DFT results

Compound; Symmetry; System; Functional; Result
In6NiCa; P4/mmm; -; r2SCAN; "abs(CQ) for Ni 2.97 MHz; Ni NQR frequency ν_NQR (highest line) 1.49 MHz"
NpLa3K4S8; R-3m; -; r2SCAN+rVV10 shifted to the HSE06 gap; "n∞ 2.16; high-frequency relative permittivity 4.69; index of refraction at 589 nm 2.38; birefringence Δn at long wavelengths 0.179; double refraction for 589 nm light 0.377; optical absorption edge at 1 μm⁻¹ (direct transitions only) 2.12 eV"
Ti5CuGa4; P4/mmm; -; r2SCAN; "distance between the nearest titanium and copper atoms 2.69 Å; nearest-neighbour spacing d(Ga–Ga) 2.79 Å; distance between the nearest titanium and gallium atoms 2.79 Å; nearest-neighbour spacing d(Ti–Ti) 2.79 Å"
IrMg6; Cmcm; -; r2SCAN; volume 20.2 Å3/atom
AlGaMg2; P4/mmm; -; r2SCAN; "abs. cross section per particle volume (small sphere in water, 400–700 nm) 5.8 μm²/μm³; abs. cross section per particle volume (small sphere in water, 700–1350 nm) 2.9 μm²/μm³"
Mn3TlCs4Br12; Im-3m; -; r2SCAN+U+rVV10; "electron DOS mass mde 0.25 m₀; effective density of states in the conduction band at 300 K 3.2e+18 cm⁻³; separation between the lowest conduction band and the next one of the same spin 3.30 eV; hole effective mass mh* 1.3 m₀; valence band DOS mass 1.2 m₀; valence-band effective DOS at 300 K 3.2e+19 cm⁻³"
C12H8O4; C2/c; -; r2SCAN+rVV10; "me* along b 1.2 m₀; conduction-band effective mass at 4° from [10−1] 3.0 m₀; conduction-band effective mass at 30° from [101] 7.1 m₀"
Al4PbO7; Pmn2_1; -; r2SCAN; "electron DOS mass mde 0.65 m₀; effective density of states in the conduction band at 300 K 1.3e+19 cm⁻³; spacing of the two lowest CBs 0.65 eV; hole effective mass mh* 2.9 m₀; valence band DOS mass 2.8 m₀; valence-band effective DOS at 300 K 1.1e+20 cm⁻³"
Ti2CrFeIr2Al2; P-4m2; 193Ir Mössbauer spectrum; r2SCAN; site-averaged isomer shift δIS (rel. to Ir metal) 0.97 mm/s
ZnCu2Ni; Pmm2; -; r2SCAN; formation energy from the elements -0.09 eV atom⁻¹
Sn4Ir3NiSr2; P-4m2; -; r2SCAN; theoretical electronic band gap Eg with SOC included 0.00 eV
C5H3BrN2S; P2_1/c; -; r2SCAN+rVV10; "C 2p PDOS per atom integrated over occupied states 2.6; mean energy of the filled carbon 2p states measured from the valence band edge -5.20 eV; H 1s PDOS per atom integrated over occupied states 0.6; mean energy of the filled hydrogen 1s states measured from the valence band edge -7.43 eV; N 2p PDOS per atom integrated over occupied states 3.6; mean energy of the filled nitrogen 2p states measured from the valence band edge -5.25 eV"